DFT results

formula & space group & method & result \\
\hline
Pt6ZnGa & P4/mmm & r2SCAN meta-GGA & interband ε2 (0.5 eV) 39; interband ε2 (0.75 eV) 31; interband ε2 (1 eV) 31; interband ε2 (1.25 eV) 27; interband ε2 (1.5 eV) 24; interband ε2 (2 eV) 32 \\
Ni2B (dinickel boride) & C2/m, #12 & r2SCAN meta-GGA & interband ε2 (0.5 eV) 63; interband ε2 (0.75 eV) 43; interband ε2 (1 eV) 31; interband ε2 (1.25 eV) 25; interband ε2 (1.5 eV) 24; interband ε2 (2 eV) 20 \\
ordered Au3In0.5Al0.5 & C2/m, #12 & r2SCAN meta-GGA & interband ε2 (0.5 eV) 72; interband ε2 (0.75 eV) 54; interband ε2 (1 eV) 34; interband ε2 (1.25 eV) 22; interband ε2 (1.5 eV) 17; interband ε2 (2 eV) 12 \\
Y2ScPd5Al2 & P4/mbm, #127 & r2SCAN meta-GGA & interband ε2 (0.5 eV) 77; interband ε2 (0.75 eV) 31; interband ε2 (1 eV) 27; interband ε2 (1.25 eV) 16; interband ε2 (1.5 eV) 11; interband ε2 (2 eV) 8.1 \\
Y2Ni3CuGa4 & P-4m2, #115 & r2SCAN meta-GGA & interband ε2 (3 eV) 8.4; interband ε2 (5 eV) 6.9 \\
YPdAuIn & F-43m & r2SCAN meta-GGA & interband ε2 (0.5 eV) 82; interband ε2 (0.75 eV) 52; interband ε2 (1 eV) 35; interband ε2 (1.25 eV) 20; interband ε2 (1.5 eV) 13; interband ε2 (2 eV) 7.1 \\
Ba3WN3 & P6_3/m, #176 & r²SCAN+rVV10 & interband ε2 (0.5 eV) 0.74; interband ε2 (0.75 eV) 4.4; interband ε2 (1 eV) 6.1; interband ε2 (1.25 eV) 4.4; interband ε2 (1.5 eV) 3.3; interband ε2 (2 eV) 2.2 \\
Mg7Ag2In & P3m1, #156 & r2SCAN meta-GGA & interband ε2 (0.5 eV) 98; interband ε2 (0.75 eV) 45; interband ε2 (1 eV) 21; interband ε2 (1.25 eV) 13; interband ε2 (1.5 eV) 12; interband ε2 (2 eV) 29 \\
LaRhIrSi2 & I-4m2, #119 & r2SCAN meta-GGA & interband ε2 (3 eV) 13; interband ε2 (5 eV) 9.3 \\
Nb2Rh9Zn & P4/mmm, #123 & r2SCAN meta-GGA & interband ε2 (0.5 eV) 68; interband ε2 (0.75 eV) 57; interband ε2 (1 eV) 60; interband ε2 (1.25 eV) 57; interband ε2 (1.5 eV) 46; interband ε2 (2 eV) 39 \\
SrMg6Sn6 & Immm, #71 & r2SCAN meta-GGA & interband ε2 (3 eV) 15; interband ε2 (5 eV) 3.3 \\
La7Ir3 & P6_3mc, #186 & r2SCAN meta-GGA & interband ε2 (3 eV) 13; interband ε2 (5 eV) 7.8 \\